With r2SCAN meta-GGA, we obtain for a free-standing 2.28 nm thick (100) film of Rh (Fm-3m) (12 atomic layers, 300 K, current along [011]) (remark: not checked against measurements) a ballistic conductance per unit width of 52.9 G₀/nm, a ballistic conductance per unit cross-sectional area of 1.79 ×10¹⁵ S/m², a conductance per unit cross section relative to bulk in the ballistic limit of 0.776 and a conductivity relative to bulk at the same constant relaxation time of 0.605.
With r2SCAN meta-GGA, we obtain for a free-standing (110) nanofilm (thickness 2.95 nm) of RuAl (Pm-3m) (14 atomic layers, with 7.9 O atoms/nm² adsorbed in an ordered layer on the top face, 300 K, current along [001]) (remark: not checked against measurements; magnetic here, unlike the bulk, perhaps spuriously; functionals differ widely on its moments) a ballistic conductance per unit width of 43.2 G₀/nm, a ballistic conductance per unit cross-sectional area of 1.13 ×10¹⁵ S/m², a conductance per unit cross section relative to bulk in the ballistic limit of 0.894, a conductivity relative to bulk at the same constant relaxation time of 0.725, a percentage of ballistic conductance carried by majority-spin electrons of 50 % and a ballistic conductance ratio G/G_clean (same crystallographic direction) of 0.961.
With PBEsol on rescaled r2SCAN geometries, we obtain for a free-standing (111) nanofilm (thickness 1.13 nm) of PtAl (P213) (16 atomic layers, unlike faces with the top one Pt-terminated and cut 0.87 Å above the next Al layer, 300 K, current along [10-1]) (remark: not checked against measurements) a ballistic conductance per unit width of 3.13 G₀/nm, a ballistic conductance per unit cross-sectional area of 0.216 ×10¹⁵ S/m², a conductance per unit cross section relative to bulk in the ballistic limit of 1.07 and a conductivity relative to bulk at the same constant relaxation time of 0.574.
Calculations on a free-standing (100) nanofilm (thickness 0.19 nm) of Ir (Fm-3m) (1 atomic layer, 300 K, current along [011]) with RPBE on rescaled r2SCAN geometries (remark: not checked against measurements; the relaxation wasn't fully converged; functionals differ widely on its moments) yield a ballistic conductance per unit width of 6.92 G₀/nm, a ballistic conductance per unit cross-sectional area of 2.76 ×10¹⁵ S/m², a conductance per unit cross section relative to bulk in the ballistic limit of 1.38, a conductivity relative to bulk at the same constant relaxation time of 1.51 and a percentage of ballistic conductance carried by majority-spin electrons of 39 %.
With RPBE on rescaled r2SCAN geometries, we obtain for a free-standing (111) nanofilm (thickness 4.91 nm) of CoSi2 (Fm-3m) (48 atomic layers, both faces Si-terminated and cut 0.77 Å above the next Co layer, 300 K, current along [1-21]) (remark: not checked against measurements) a ballistic conductance per unit width of 46.8 G₀/nm, a ballistic conductance per unit cross-sectional area of 0.728 ×10¹⁵ S/m², a conductance per unit cross section relative to bulk in the ballistic limit of 0.913 and a conductivity relative to bulk at the same constant relaxation time of 0.762.
With r2SCAN meta-GGA, we obtain for a free-standing (11-20) nanofilm (thickness 0.95 nm) of Ru (P63/mmc) (7 atomic layers, 300 K, current along [1-100]) (remark: not checked against measurements; magnetic here, unlike the bulk, perhaps spuriously; functionals differ widely on its moments) a ballistic conductance per unit width of 9.90 G₀/nm, a ballistic conductance per unit cross-sectional area of 0.809 ×10¹⁵ S/m², a conductance per unit cross section relative to bulk in the ballistic limit of 0.576, a conductivity relative to bulk at the same constant relaxation time of 0.235 and a percentage of ballistic conductance carried by majority-spin electrons of 56 %.
Calculations on a free-standing (110) nanofilm (thickness 0.67 nm) of Mo (Im-3m) (3 atomic layers, with 7.1 F atoms/nm² adsorbed in an ordered layer on the top face, 300 K, current along [1-1-1]) with RPBE on rescaled r2SCAN geometries (remark: not checked against measurements) yield a width-normalised ballistic conductance for a chemical potential shift of -0.2 eV of 10.6 G₀/nm, a width-normalised ballistic conductance for a chemical potential shift of -0.1 eV of 8.76 G₀/nm, a width-normalised ballistic conductance for a chemical potential shift of +0.1 eV of 8.96 G₀/nm and a width-normalised ballistic conductance for a chemical potential shift of +0.2 eV of 10.5 G₀/nm.
Calculations on a free-standing 0.18 nm thick (100) film of Cu (Fm-3m) (1 atomic layer, 300 K, current along [001]) with RPBE on rescaled r2SCAN geometries (remark: not checked against measurements) yield a width-normalised ballistic conductance for a chemical potential shift of -0.2 eV of 3.00 G₀/nm, a width-normalised ballistic conductance for a chemical potential shift of -0.1 eV of 3.05 G₀/nm, a width-normalised ballistic conductance for a chemical potential shift of +0.1 eV of 3.15 G₀/nm and a width-normalised ballistic conductance for a chemical potential shift of +0.2 eV of 3.20 G₀/nm.
Calculations on a free-standing 1.18 nm thick (001) film of NbAs (I41md) (8 atomic layers, unlike faces with the top one Nb-terminated, with 8.3 N atoms/nm² adsorbed in an ordered layer on the top face, 300 K, current along the less conductive in-plane <100> axis) with PBEsol + non-self-consistent spin-orbit coupling on rescaled r2SCAN geometries (remark: not checked against measurements) yield a width-normalised ballistic conductance for a chemical potential shift of -0.2 eV of 7.14 G₀/nm, a width-normalised ballistic conductance for a chemical potential shift of -0.1 eV of 6.66 G₀/nm, a width-normalised ballistic conductance for a chemical potential shift of +0.1 eV of 4.05 G₀/nm and a width-normalised ballistic conductance for a chemical potential shift of +0.2 eV of 3.33 G₀/nm.
Calculations on a free-standing 0.64 nm thick (001) film of TiSi2 (Fddd) (with a the shortest axis and c the longest, 3 atomic layers, with 5.1 H atoms/nm² adsorbed in an ordered layer on the top face, 300 K, current along [1-10]) with RPBE on rescaled r2SCAN geometries (remark: not checked against measurements) yield a ballistic conductance per unit width of 3.03 G₀/nm, a ballistic conductance per unit cross-sectional area of 0.363 ×10¹⁵ S/m², a conductance per unit cross section relative to bulk in the ballistic limit of 0.592, a conductivity relative to bulk at the same constant relaxation time of 0.322 and a ballistic conductance ratio G/G_clean (same crystallographic direction) of 0.687.
Calculations on a free-standing (001) nanofilm (thickness 0.78 nm) of MoSi2 (I4/mmm) (6 atomic layers, both faces Si-terminated and cut 1.29 Å above the next Mo layer, with 9.7 Cl atoms/nm² adsorbed in an ordered layer on the top face, 300 K, current along [010]) with r2SCAN meta-GGA (remark: not checked against measurements; the adsorbed atoms are so close that they probably repel and overlap) yield a width-normalised ballistic conductance for a chemical potential shift of -0.2 eV of 5.09 G₀/nm, a width-normalised ballistic conductance for a chemical potential shift of -0.1 eV of 4.83 G₀/nm, a width-normalised ballistic conductance for a chemical potential shift of +0.1 eV of 6.11 G₀/nm and a width-normalised ballistic conductance for a chemical potential shift of +0.2 eV of 6.76 G₀/nm.
Calculations on a free-standing (0001) nanofilm (thickness 3.02 nm) of MoP (P-6m2) (19 atomic layers, both faces Mo-terminated, 300 K, current along [11-20]) with r2SCAN meta-GGA (remark: not checked against measurements) yield a width-normalised ballistic conductance for a chemical potential shift of -0.2 eV of 21.9 G₀/nm, a width-normalised ballistic conductance for a chemical potential shift of -0.1 eV of 23.0 G₀/nm, a width-normalised ballistic conductance for a chemical potential shift of +0.1 eV of 20.1 G₀/nm and a width-normalised ballistic conductance for a chemical potential shift of +0.2 eV of 19.8 G₀/nm.
Calculations on a free-standing (111) nanofilm (thickness 0.71 nm) of Al3Sc (Pm-3m) (3 atomic layers, with 3.5 O atoms/nm² adsorbed in an ordered layer on the top face, 300 K, current along [1-21]) with RPBE on rescaled r2SCAN geometries (remark: not checked against measurements) yield a width-normalised ballistic conductance for a chemical potential shift of -0.2 eV of 3.88 G₀/nm, a width-normalised ballistic conductance for a chemical potential shift of -0.1 eV of 3.84 G₀/nm, a width-normalised ballistic conductance for a chemical potential shift of +0.1 eV of 3.21 G₀/nm and a width-normalised ballistic conductance for a chemical potential shift of +0.2 eV of 3.22 G₀/nm.
With DFT (PBEsol), we obtain for a free-standing (110) nanofilm (thickness 0.8 nm) of CoAl (Pm-3m) (4 atomic layers, 300 K, current along [001]) (remark: not checked against measurements) a width-normalised ballistic conductance for a chemical potential shift of -0.2 eV of 10.8 G₀/nm, a width-normalised ballistic conductance for a chemical potential shift of -0.1 eV of 10.6 G₀/nm, a width-normalised ballistic conductance for a chemical potential shift of +0.1 eV of 8.37 G₀/nm and a width-normalised ballistic conductance for a chemical potential shift of +0.2 eV of 7.96 G₀/nm.
With PBEsol on rescaled r2SCAN geometries, we obtain for a free-standing (0001) nanofilm (thickness 1.3 nm) of TaN (P-6m2) (9 atomic layers, both faces Ta-terminated, 300 K, current along [11-20]) (remark: not checked against measurements; functionals differ widely on its moments) a ballistic conductance per unit width of 8.59 G₀/nm, a ballistic conductance per unit cross-sectional area of 0.515 ×10¹⁵ S/m², a conductance per unit cross section relative to bulk in the ballistic limit of 11.1 and a conductivity relative to bulk at the same constant relaxation time of 10.3.
With PBEsol on rescaled r2SCAN geometries, we obtain for a free-standing (111) nanofilm (thickness 1.73 nm) of NiAl (Pm-3m) (21 atomic layers, both faces Al-terminated, 300 K, current along [1-21]) (remark: not checked against measurements) a width-normalised ballistic conductance for a chemical potential shift of -0.2 eV of 16.6 G₀/nm, a width-normalised ballistic conductance for a chemical potential shift of -0.1 eV of 16.4 G₀/nm, a width-normalised ballistic conductance for a chemical potential shift of +0.1 eV of 16.6 G₀/nm and a width-normalised ballistic conductance for a chemical potential shift of +0.2 eV of 15.0 G₀/nm.
With RPBE on rescaled r2SCAN geometries, we obtain for a free-standing (100) nanofilm (thickness 1.28 nm) of NiSi (Pnma) (20 atomic layers, both faces Si-terminated and cut 0.87 Å above the next Ni layer, 300 K, current along [001]) (remark: not checked against measurements) a ballistic conductance per unit width of 6.13 G₀/nm, a ballistic conductance per unit cross-sectional area of 0.366 ×10¹⁵ S/m², a conductance per unit cross section relative to bulk in the ballistic limit of 0.746 and a conductivity relative to bulk at the same constant relaxation time of 0.391.